The indium–vacancy pair (In_Si–V_Si) in diamond cubic Si in Fd-3m (charge 0, spin 1/2, about C2h symmetry, nucleus: Si with 3 Si at 2.35 to 2.38 Å and 1 In at 2.86 Å, with the most spin, mean of 2 alike) was studied in PBEsol on HSE06 geometries (remark: sensitive to the k-mesh; the isotropic part lacks core polarization), where its isotropic hyperfine constant a(²⁹Si) equals -145 MHz and its axial spin-dipolar term b of the ²⁹Si A-tensor (A∥ = a_iso + 2b) equals -15.9 MHz.
Within rev-vdW-DF2, an ordered monolayer of the phosphonic acid C8H19O3P (R-PO(OH)2 → RPO3H* + H*, R = octyl, H* on a surface anion) on pristine anatase TiO₂(101) (surface density 3.45 molecules per nm², 2 in each cell) (remark: not checked against measurements) is found to have a SAM formation energy per molecule vs the unfunctionalized surface and gas-phase precursor (negative if exothermic) of -2.73 eV and a monolayer formation energy per unit area from the uncoated surface and the gas (negative if favourable) of -9.4 eV/nm².
the gas-phase EI fragmentation In(O)H + e⁻ → [InO]⁺ (ion–neutral complex) + H + 2e⁻ was studied in r²SCAN-D4//ωB97X-D3(BJ) (remark: not checked against measurements), where its thermodynamic threshold energy at 0 K equals 11.66 eV.
The carbon-carbon pair (Cᵢ–Cᵢ) in 4H-SiC (4H host, defect with charge +2 and Cs point-group symmetry) was studied in RPBE at r²SCAN's lattice, where its shortest C–C bond length at the defect equals 1.306 Å.
Within ωB97M-V//r²SCAN+rVV10, the reaction C4H10O3P* + H2 → BuPO3H2 + H* at a full inhibitor layer of butylphosphonic acid (bound by BuPO3H2 + OH* → PC4H10O3* + H2O; 5.4 per nm²) on amorphous Al2O3 with 7.2 OH per nm² (1.11 nm² cell) (remark: r2SCAN+rVV10 missed its lab check on layers' densities and losses; one patch of a glass that a learned potential made; the reference surface relaxed to a lower form; the slab has a lower form) is found to have an E(adsorbed products) − E(separated reactants) of 1.64 eV.
Within r²SCAN+rVV10//rev-vdW-DF2, the elementary step CH₂CO* + * → CH₂C* + O* on Ru(10-15) (remark: not checked against measurements) is found to have a ΔE_rxn (species adsorbed separately) of -1.17 eV.
Within HSE06, the germanium-nitrogen pair (Ge_Si–N_O) in α-quartz SiO₂ in P3₂21 (charge 0, spin 1/2, about C1 symmetry, nucleus: Si with 3 O at 1.60 to 1.61 Å and 1 N at 1.71 Å, 1.71 Å from the atom with the most spin) is found to have an integrated spin magnetization in the atom's Voronoi volume of 0.008 electrons, a s-orbital spin population in the atom's PAW sphere of -0.004 electrons, a PAW-sphere p spin population of the atom of -0.007 electrons and an atomic d spin population ρd (PAW sphere) of 0.007 electrons.
HCl on AlN(0001) where there are three F to every four outermost Al atoms (adsorbed without dissociation, 1.00/nm²) was studied in r²SCAN+rVV10 (remark: the slab has an unscreened polarization field; at best metastable, as a reacted form is lower in r2SCAN+rVV10; a bond of the surface opens), where its net QTAIM charge of the adsorbate equals -0.02 e and its shift in the local vacuum level above the surface upon adsorption equals 0.10 eV.
AlFI(a) → AlF(a) + I(a) on RhAl(110)-Al/Rh was studied in r²SCAN+rVV10//rev-vdW-DF2 (remark: this method puts whole depositions too far uphill; a pose with a barely broken bond is lower), where its ΔE_rxn (species adsorbed separately) equals -0.69 eV.
Within PBEsol + non-self-consistent spin-orbit coupling on rescaled r²SCAN geometries, a free-standing 1.17 nm thick (001) film of MoSi₂ in I4/mmm (9-atomic-layer slab, both surfaces Si-terminated, unrelaxed spacing of 1.29 Å to the subsurface Mo layer, T = 300 K, transport along [010]) (remark: not checked against measurements) is found to have a G_ball/W (ΔEF = -0.2 eV) of 6.61 G₀/nm, a G_ball/W (ΔEF = -0.1 eV) of 3.59 G₀/nm, a G_ball/W (ΔEF = +0.1 eV) of 5.00 G₀/nm and a G_ball/W (ΔEF = +0.2 eV) of 6.43 G₀/nm.
Within r²SCAN+rVV10//rev-vdW-DF2, the elementary step CH₃* + * → CH₂* + H* on Mo(110) (remark: the same calculation in rev-vdW-DF2 missed its lab check) is found to have an activation energy from the adsorbed reactant of 0.68 eV.
Within harmonic transition-state theory on r²SCAN+rVV10//rev-vdW-DF2, the surface reaction CH₃CH(a) → CH₃C(a) + H(a) on the N termination of ε-TaN(10-11) (remark: the same calculation in rev-vdW-DF2 missed its lab check on barriers) is found to have a log10(k1/s⁻¹), forward step, T = 200 °C of 9.4, a log10(k1/s⁻¹), forward step, T = 300 °C of 10.1, a log10(k1/s⁻¹), forward step, T = 400 °C of 10.6 and a log10 of the reverse rate constant in s⁻¹ at 300 °C, per site at unit coverages of 2.7.